## N_O near the SiO₂/GaN heterointerface on the polar faces, 2.0 Å deep in amorphous SiO₂, from the N-face GaN(0001̄) interface (no. 2), at a site with bonds to 1 Ga and 1 Si
HSE06 results
remark: one site in one model; shallow levels aren't counted
equilibrium charge state with EF = E_VBM of GaN: 2 e
most stable defect charge when the Fermi energy is at the bottom of the GaN conduction band: -1 e